Computed values

We ran SevenNet-0 (machine-learned potential) on Ba2HfZrO6 [Fm-3m] and found that its heat of formation is -3.3 eV per atom.

When trigonal ZrWN₂ [P3̄m1] is calculated with MS2 (remark: doubtful: it includes the strain energy of another functional's geometry), the heat of formation is -0.8 eV per atom.